Calculated properties

Crystal	Space group	System	Method	Remark	Result
Y2IrRh	P4/mmm	Rh-site Au, 1 in 8	DFT-HSE06	-	D(E) averaged from about 0.4 eV below to about 0.4 eV above E_F 0.360 states/eV per atom
Hf4ZnN2S	P-6m2	-	DFT (LDA)	-	D(E) averaged from about 0.4 eV below to about 0.4 eV above E_F 0.313 states/eV per atom
Mg2VO4	Fd-3m	Li substituting for V, 12.5% Li	DFT-r2SCAN	-	D(E) averaged from about 0.4 eV below to about 0.4 eV above E_F 0.248 states/eV per atom; spin polarization ratio near the Fermi energy 88.49 %; net spin magnetisation per cell 4 μB; largest atomic spin magnetic moment 0.812 μB
Ti4SbN2S	P-6m2	neutral Sb vacancy, 32-atom cell	DFT-HSE06	doubtful: the average over energy may be far from the value at the Fermi level itself, and can even change the other way	D(E) averaged from about 0.4 eV below to about 0.4 eV above E_F 0.392 states/eV per atom
Ba6RuPtPd8Au8	P2	-	DFT-r2SCAN	-	D(E) averaged from about 0.4 eV below to about 0.4 eV above E_F 0.392 states/eV per atom; energy of mixing ΔE_mix (reference states: Ba3PtPd4Au4 and Ba3RuPd4Au4, both in space group P2) -6.337 meV/atom
Mn3Pd12Sb	P4/mmm	-	DFT-PBEsol	-	D(E) averaged from about 0.4 eV below to about 0.4 eV above E_F 0.826 states/eV per atom; spin polarization ratio near the Fermi energy 14.81 %; largest atomic spin magnetic moment 3.937 μB
RuRh5Al6	Immm	Al-site Ga (next to 6 Rh and 2 Ru), 1 in 12	DFT-r2SCAN	-	D(E) averaged from about 0.4 eV below to about 0.4 eV above E_F 0.167 states/eV per atom
Li2SrAg2P2	R-3m	P-site Sn, 1 in 8	DFT-r2SCAN	-	D(E) averaged from about 0.4 eV below to about 0.4 eV above E_F 0.123 states/eV per atom
NbSi2C3	Cm	C-site N (next to 2 Nb and 2 Si), 1 in 15	DFT-HSE06	-	D(E) averaged from about 0.4 eV below to about 0.4 eV above E_F 0.163 states/eV per atom
Ti2RhPtCu2Al2	P-4m2	Pt-site Ga, 1 in 4	r²SCAN+SOC	-	D(E) averaged from about 0.4 eV below to about 0.4 eV above E_F 0.462 states/eV per atom
vanadium aluminium carbide MAX phase	P63/mmc	vanadium-site Cr, 1 in 16	DFT-PBEsol	-	D(E) averaged from about 0.4 eV below to about 0.4 eV above E_F 0.559 states/eV per atom
MgCdSn8Te10	P4/m	-	DFT-PBEsol	doubtful	D(E) averaged from about 0.4 eV below to about 0.4 eV above E_F 0.150 states/eV per atom
Hf2ZrAlN	Cmc21	-	DFT-r2SCAN	-	D(E) averaged from about 0.4 eV below to about 0.4 eV above E_F 0.484 states/eV per atom; G_Hill 103.7 GPa; Hill-averaged Young's modulus 254.7 GPa; energy of mixing ΔE_mix (reference states: Hf3AlN and Zr3AlN, both in space group Cmcm) 0.125 meV/atom; ν (Hill average) 0.228; polycrystalline longitudinal sound velocity 5.539 km/s
Ni3Al	P63/mmc	neutral Al-on-Ni antisite, 24-atom cell	DFT-PBEsol	-	D(E) averaged from about 0.4 eV below to about 0.4 eV above E_F 0.855 states/eV per atom; largest atomic spin magnetic moment 0.000 μB
BaCaMn2O5	P4/mmm	neutral Mn vacancy, 36-atom cell	DFT-HSE06	not the ground state	D(E) averaged from about 0.4 eV below to about 0.4 eV above E_F 0.056 states/eV per atom; spin polarization ratio near the Fermi energy 100 %; net spin magnetisation per cell 25 μB; largest atomic spin magnetic moment 3.582 μB
Y3NiZn2	P2/m	-	DFT-PBEsol	-	D(E) averaged from about 0.4 eV below to about 0.4 eV above E_F 0.683 states/eV per atom; G_Hill 35.57 GPa; Hill-averaged Young's modulus 92.09 GPa; ν (Hill average) 0.294; polycrystalline longitudinal sound velocity 4.462 km/s; isotropic aggregate V_S 2.408 km/s
Sc2CoNiGa10	P4/mmm	neutral Sc on the Ga site (next to 2 Co, 7 Ga and 2 Sc), 28-atom cell	HISS	-	D(E) averaged from about 0.4 eV below to about 0.4 eV above E_F 0.258 states/eV per atom
hR24-tungsten triboride	R-3m	B-site C, 1 in 24	DFT-PBEsol	-	D(E) averaged from about 0.4 eV below to about 0.4 eV above E_F 0.126 states/eV per atom
La2ZnGe	Fm-3m	La-site Gd, 1 in 16	DFT-r2SCAN	-	D(E) averaged from about 0.4 eV below to about 0.4 eV above E_F 0.665 states/eV per atom; spin polarization ratio near the Fermi energy 0.02 %; net spin magnetisation per cell 7.328 μB; largest atomic spin magnetic moment 7.340 μB
Ti3TaN	Pm-3m	-	AM05	-	D(E) averaged from about 0.4 eV below to about 0.4 eV above E_F 0.679 states/eV per atom
Hf4ZnGaN2	P-6m2	-	DFT-PBEsol	-	D(E) averaged from about 0.4 eV below to about 0.4 eV above E_F 0.317 states/eV per atom
CePd2Al3In5	Cm	-	HSE12s	-	D(E) averaged from about 0.4 eV below to about 0.4 eV above E_F 0.218 states/eV per atom; spin polarization ratio near the Fermi energy -0.16 %; largest atomic spin magnetic moment 1.015 μB
Y5Sc3C2N2S4	Cm	-	DFT-HSE06	-	D(E) averaged from about 0.4 eV below to about 0.4 eV above E_F 0.212 states/eV per atom; energy of mixing ΔE_mix (reference states: Y4CNS2 and Sc4CNS2, both in space group P2/m) 32.84 meV/atom
Ti2Ru2NiAl	P3m1	neutral Al vacancy, 36-atom cell	DFT-HSE06	-	D(E) averaged from about 0.4 eV below to about 0.4 eV above E_F 0.484 states/eV per atom